Computed values

Task: estimate the HSEsol result for a (112̄0)-oriented CuAlSe₂ surface (R3m, #160) (5.9 Å slab) (remark: doubtful: this k-mesh is coarse for a metal).
Answer: electron affinity 4.93 eV

Task: estimate the HSE06 result for a (112̄0)-oriented Fr₂HCl surface (R3̄m, #166) (14.2 Å slab).
Answer: electron affinity 0.77 eV

Q: What does PBEsol give for the (010) surface of Ba2MgAl2As4 (C2/m) (8.1 Å film)?
A: The electron affinity is 3.18 eV.

Task: estimate the PBEsol result for a (010)-oriented Ba₃Sc₂Bi₄ surface (C2/m, #12) (9.9 Å slab).
Answer: electron affinity 3.19 eV

Task: estimate the r2SCAN result for a (001)-cut slab of RbNaCdO₂ (ca. 7 Å thick, in the ordered crystal's own setting).
Answer: electron affinity 2.11 eV

Task: estimate the GAM result for an isolated sheet of InGaSe₃ (P2₁/m, #11) (4L).
Answer: electron affinity 4.70 eV

Task: estimate the r²SCAN+rVV10 result for a (100)-oriented FeBi₂F₈ surface (C2/m, #12) (9.3 Å slab).
Answer: electron affinity 2.68 eV

Task: estimate the r2SCAN result for the (10-10) surface of ScGaAl2O6 (P-3m1) (5.4 Å film).
Answer: electron affinity 3.83 eV